DFT results

Within rev-vdW-DF2, the elementary step TaBr5* → TaBr4* + Br* on the N-terminated (10-11) surface of ε-phase TaN (remark: it probably has a faster way to split; a reactant or product has no intact minimum) is found to have a stretched Ta-Br bond length in the TS geometry (bond breaking) of 2.90 Å, an imaginary frequency of the transition state (magnitude, rigid slab) of 24 1/cm and a net QTAIM charge on the adsorbate in the transition state of -1.14 e.

Within rev-vdW-DF2, the reaction TaBr5* + AlCl3* → AlBrCl3* + TaBr4* on Al-terminated Al3Ta(110) (remark: close to its periodic image, so may depend on the cell's size; further bonds break past the saddle) is found to have a stretched Ta-Br bond length in the TS geometry (bond breaking) of 3.29 Å, a Br-Al bond length in the transition state (forming bond) of 2.94 Å, an imaginary frequency of the transition state (magnitude, rigid slab) of 66 1/cm, a net QTAIM charge on the adsorbate in the transition state of -3.58 e and a ΔZPE‡ (forward) of -0.01 eV.